According to r2SCAN+rVV10, a surface Co atom (bonded to 9 Co, and to 2 C of the adsorbate; 0.3 Å above the adsorbate-free surface's top heavy atom) beside intact adsorbed CoCp(CO)2 on Co(0001) (clean surface) (coverage 1.19 per nm²) has a smallest bond length d(Co–Co) of 2.50 Å, a d_max(Co–Co) of 2.64 Å, a shortest Co–C bond length to the adsorbate of 2.02 Å and a d_max(Co–C) to the adsorbate of 2.05 Å.